[rev-vdW-DF2] the reaction Co(CO)3(NO)* → Co(CO)2(NO)* + CO* on Si-terminated CoSi2(111) precovered with 3.6 CO per nm², 1.12 nm² cell: Co-C separation at the saddle point for the dissociating bond = 2.50 Å, imaginary frequency of the transition state (magnitude, rigid slab) = 147 cm^-1, q_ads(TS), net Bader charge = -1.29 e, ZPE difference between transition state and initial state = -0.04 eV
[r2SCAN with semicore states] amorphous ternary oxide containing gallium and zinc in a mole ratio of 1 to 1, Ga atom (bonded to 4 O at 1.81 to 1.89 Å) (the lower in coupling of 2 such), defect-free quenched configuration #5 (remark: such values missed their lab check; a learned potential made the glass): ⁷¹Ga NMR quadrupolar coupling parameter C_Q = -16.1 MHz
[RPBE//rev-vdW-DF2] reaction Al(CH3)2Cl* → Al(CH3)Cl* + CH3* on Al/Ni-terminated NiAl(110) precovered with 2.4 dmap per nm², 1.64 nm² cell, dmap: 1-dimethylamino-2-propoxide (remark: the layer has a lower arrangement that the search missed; the barrier may be too high, as the path starts above the reactants' lowest state; the layer rearranges into a higher form than its reference, and a lower one may exist; any barrier to entering the layer is left out): ETS relative to the gas-phase reactant = 0.67 eV
[r2SCAN] amorphous ternary oxide containing gallium and zinc in a mole ratio of 5 to 1, O atom (bonded to 2 Ga and 1 Zn; 3.58 Å from the defect) at an O vacancy (charge 0; the missing O was bonded to 3 Ga; nearest metals Ga at 1.5 Å, Ga at 1.7 Å, Ga at 2.4 Å, Ga at 3.1 Å and Ga at 3.4 Å) (remark: such values missed their lab check; a learned potential made the glass): ¹⁷O quadrupole coupling constant (C_Q) = 5.20 MHz, asymmetry ηQ of the quadrupole coupling tensor = 0.46
[HISS] beta-Ga2O3, vacant oxygen site adjacent to a sulfur dopant on an oxygen site, 3-fold Ga-coordinated O site (mean distance 1.91 Å) and 3-fold Ga-coordinated O site (mean distance 1.91 Å), total magnetic moment 0 μB for q = +2 and 1 μB for q = +1, metastable configuration for q = +2 (remark: one charge is never the lowest (negative U); such values missed their lab check): vertical photoionization energy for electron emission from charge state +1 = 2.97 eV
[RPBE//rev-vdW-DF2] reaction Zr(MeCp)(CH3)* → Zr(CH3)* + (MeCp)* on Al-terminated D023-ZrAl3(110): energy barrier for the surface reaction from the adsorbed initial state = 2.31 eV
[r2SCAN] ZrC (Fm-3m, no. 225), sodium diffusion via vacancies, substituting for Zr, as a complex with a vacant Zr site (remark: not checked against measurements; activation energies built on it missed their lab check): migration energy for three-dimensional diffusion = 5.49 eV, maximum saddle-point energy of the dopant-moving jumps, with the lowest dopant–vacancy pair as zero = 4.92 eV
[r2SCAN ΔSCF] amorphous In-Ga-Zn-O (In:Ga:Zn = 3:1:1), Zn atom (neighbours O at 1.96, 2.00, 2.18 and 2.29 Å; H at 1.57 Å; nearest metal Ga at 2.94 Å; 1.57 Å from the defect) at interstitial H (charge -1; as H on metal; nearest metals Zn at 1.6 Å, In at 2.0 Å, In at 2.7 Å, Ga at 3.1 Å and In at 3.4 Å) (remark: not checked against measurements; a learned potential made the glass; usually not the lowest form at this charge; without the cell's charged background, about 0.2 eV higher per unit of positive charge): Zn 2p core-level binding energy shift relative to the Zn average in the defect-free film = 0.07 eV
[HSE06] monoclinic ZrO2 (P21/c), F on O's site next to Y on Zr's site, charge +1, spin 1/2, on the O site with 3 Zr at a mean 2.09 Å, about C1 symmetry, nucleus: Zr with 7 O at 2.06 to 2.27 Å, 4.3 Å from the atom with the most spin (remark: the isotropic part is numerically unsure by about 3 MHz; the isotropic part lacks core polarization): ⁹¹Zr Fermi contact term A_iso = -1.50 MHz
[a mean-field microkinetic model on optB88-vdW//rev-vdW-DF2 (worse than guessing on published processes)] RuO4/purge/AlH3(N(CH3)3)/purge sequence for thermal RuAl ALD on Al/Ru-terminated RuAl(110), doses: 10 Pa for 2 s then 100 Pa for 10 s, with 5 s purges (remark: this model missed its lab check; saturation is unsure, as dense layers rebuild the surface; the cycles deposit an excess of the co-reactant's metal, off the film's composition; the amount may depend on the film's assumed reach; the co-reactant alone keeps depositing its own metal): net GPC (Al, 400 °C) = 1e+07 atoms/nm², net GPC (Ru, 400 °C) = 6.2 atoms/nm²
[r2SCAN] C (Fd-3m), Cd on C's site, net spin 1 μB at charge -1 and 0 μB at charge -2 (remark: such values missed their lab check): reorganization energy in charge state -1, from the optimized geometry of charge state -2 = 0.07 eV, SHR in charge state -1, from the geometry of charge state -2 = 1.3, effective vibrational quantum ħΩ at charge -1 along the generalized coordinate Q between charge states -1 and -2 = 51 meV, reorganization energy in charge state -2, from the optimized geometry of charge state -1 = 0.10 eV, SHR in charge state -2, from the geometry of charge state -1 = 1.9, effective vibrational quantum ħΩ at charge -2 along the generalized coordinate Q between charge states -1 and -2 = 52 meV
[harmonic transition-state theory on rev-vdW-DF2] surface reaction SiH3CH2CHCH2(a) → CH2CHCH2(a) + SiH3(a) on NiSi(010) terminated by both Ni and Si atoms (cell with b < a < c) (remark: this method missed its lab check on barriers; a much lower path may exist): base-10 logarithm of the forward reaction rate constant in s⁻¹ at 200 °C = -2.5, base-10 logarithm of the forward reaction rate constant in s⁻¹ at 300 °C = 0.4, base-10 logarithm of the forward reaction rate constant in s⁻¹ at 400 °C = 2.4, log10 of the probability of reaction per surface impingement from the gas at 300 °C = 0.0
[r2SCAN] cubic CaF2, sodium dopant on a calcium site adjacent to a sodium dopant on a calcium site, ground-state configuration in each charge state (remark: the spin is unsure; not checked against measurements): relaxation volume in charge state 0 = 3.6 Å^3
[r2SCAN] Ta4N5 (I4/m, no. 87), nickel dopant on a nitrogen site, lowest-energy inequivalent site: QTAIM atomic charge q(Ni) = -0.30 e, magnetic moment on the Ni atom = 0 μB, defect relaxation volume = 2.5 Å^3, closest Ni-N contact = 2.31 Å, closest Ni-Ta contact = 2.52 Å
[HSE06 ΔSCF on r2SCAN geometries] amorphous ternary oxide containing indium and gallium in a mole ratio of 1 to 2, In atom (with a share of the trapped electrons; neighbours O at 2.14, 2.15, 2.18 and 2.32 Å; nearest metal Ga at 2.68 Å; 4.67 Å from the defect) at an O vacancy holding one H (charge -1; as H on metal; the missing O was bonded to 3 Ga; nearest metals Ga at 2.0 Å, Ga at 2.0 Å, Ga at 2.6 Å, In at 3.2 Å and Ga at 3.3 Å) (remark: not checked against measurements; a learned potential made the glass; metals trap two of the electrons, and in HSE06 such forms are almost never as stable as charge +1; without the cell's charged background, about 0.2 eV higher per unit of positive charge): In 3d core-level binding energy shift relative to the In average in the defect-free film = -0.74 eV
[HSE06] an As vacancy near the interface of Al2O3 on As-terminated In0.5Ga0.5As(001), 1.1 Å into the In0.5Ga0.5As from interface 1, the upper As-terminated (001) face of In0.5Ga0.5As against Al2O3, at a site bonded to 1 Al + 1 Ga + 1 In (remark: one site in one model): net magnetic moment (spin only) in charge state +1 = 0.00 μB, min. Ga-In distance across vacancy (charge state +1) = 2.96 Å